First-principles data

Task: estimate the TASK on r²SCAN geometries result for Zn₂SnO₄ (P₄₁₂₂) doped to 3.1×10²¹ cm⁻³ with W on the Sn sublattice (25% of sites) (periodic charge-neutral doping, pristine r2SCAN lattice constants, SOC not included) (remark: not checked against measurements; other states lie between the host-like edges).
Answer: calculated E_LUMO − E_HOMO of the doped cell over the sampled k-points 0.334 eV

Q: What does HSE06 on r²SCAN geometries give for Ge-doped MgZnO₂ (Pmc2₁), 12.5% Ge_Zn, 2.6×10²¹ cm⁻³ (chemically ordered alloy, neutral supercell dopants, host r2SCAN lattice constants, m site symmetry, SOC neglected) (remark: not checked against measurements; the host is distorted throughout the cell; another form is close in energy, and other methods may prefer it)?
A: The calculated E_LUMO − E_HOMO of the doped cell over the sampled k-points is 2.821 eV.

Q: What does r2SCAN give for S-doped 4H-SiC (P6₃mc, 1.3×10²¹ cm⁻³, 2.78% of C sites substituted) (periodic dopant array (neutral), hexagonal site, first shell 4 Si, lattice not relaxed for doping (undoped r2SCAN), Cs point group at the site, without SOC) (remark: not checked against measurements; another form is close in energy, and other methods may prefer it)?
A: The calculated E_LUMO − E_HOMO of the doped cell over the sampled k-points is 0.318 eV.

Task: estimate the TASK on r²SCAN geometries result for Si (Fd-3m) with Se on 3.12% of the Si sites (1.5×10²¹ cm⁻³) (periodic array of neutral dopants, at the undoped r2SCAN lattice, no spin-orbit coupling) (remark: not checked against measurements; a negative gap means that bands overlap; its carriers are neither clearly free nor bound).
Answer: calculated E_LUMO − E_HOMO of the doped cell over the sampled k-points -0.027 eV

Task: estimate the LAK on r²SCAN+rVV10 geometries result for 2H-WS₂ (space group P63/mmc) with Cl replacing 1% of the S atoms (3.7×10²⁰ cm⁻³) (bulk layered crystal, periodic neutral dopants, undoped r2SCAN+rVV10 lattice, site symmetry m, no SOC) (remark: not checked against measurements; another form is close in energy, and other methods may prefer it; other states lie between the host-like edges).
Answer: calculated E_LUMO − E_HOMO of the doped cell over the sampled k-points 0.535 eV

Task: estimate the LAK on r²SCAN geometries result for S-doped AlN (P63mc, 1.39% of N sites substituted, 6.7×10²⁰ cm⁻³) (neutral dopant array, unrelaxed cell (undoped r2SCAN lattice), site symmetry m, SOC off) (remark: not checked against measurements; other states lie between the host-like edges).
Answer: calculated E_LUMO − E_HOMO of the doped cell over the sampled k-points 1.230 eV

Q: What does HSE06 on r²SCAN geometries give for GaAs (F-43m) with 6.25% of the Ga atoms replaced by Pb (1.4×10²¹ cm⁻³) (periodic charge-neutral doping, pristine r2SCAN lattice constants, SOC not included) (remark: not checked against measurements; a negative gap means that bands overlap; its carriers are neither clearly free nor bound)?
A: The calculated E_LUMO − E_HOMO of the doped cell over the sampled k-points is -0.221 eV.